Calculated properties

[HSE06 hybrid DFT] 3R-NbSe2: sizes of the largest moments within atomic spheres (Nb) = 0.61 μB